DFT results

formula; space group; system; method; remark; result
D019 WIr3; -; Pd_W defect, 1 of 6 replaced; r2SCAN; -; electronic density of states near the Fermi level (within about 0.4 eV) 0.654 states/eV per atom
La3CuO6; Cmc21; neutral O vacancy (site 2 of 4), 40-atom cell; r2SCAN+rVV10; -; "cell spin magnetic moment 6 μ_B; maximum site-projected spin moment 0.896 μ_B"
(100)-oriented Co3Pt3Ni2 surface; Immm, #71; film thickness 5.4 Å; PBEsol; -; E_surf 2.60 J/m2
Ni5SnAs2; -; (001) thin film, thickness t ≈ 11 Å (ordered-cell indices); PBEsol; -; electronic density of states near the Fermi level (within about 0.2 eV) 0.647 states/eV per atom
(110)-oriented chalcopyrite ZnSiSb2 surface; -; film thickness 8.5 Å; r2SCAN; -; E_vac − E_CBM 4.60 eV
YPt2Ge; Pnma, #62; -; MS-PBEl; doubtful: it includes the strain energy of another functional's geometry; E_form -1.10 eV per atom
(111)-oriented L12 Pd3Ag surface; -; film thickness 6.8 Å; r2SCAN+SOC; doubtful; electronic density of states near the Fermi level (within about 0.2 eV) 1.324 states/eV per atom
CaRh2GaSi; P4/nmm; Zn substituting for Ga, 1 in 6; r2SCAN; -; electronic density of states near the Fermi level (within about 0.4 eV) 0.342 states/eV per atom